Simulation summary

Compound & Case & Method & Remark & ²⁷Al Fermi contact coupling A_iso [MHz] & ²⁷Al dipolar hyperfine coupling b (A∥ = a_iso + 2b) [MHz] \\
\hline
alpha-Al2O3 & C at the O position adjacent to N at the O position, charge +1, spin 1, about C1 symmetry, nucleus: Al with 5 O at 1.85 to 2.02 Å and 1 N at 2.05 Å, 2.71 Å from the atom with the most spin & DD-PBE0 on HSE06 geometries & the ground state is unsure; the isotropic part lacks core polarization & 24.5 & 2.41 \\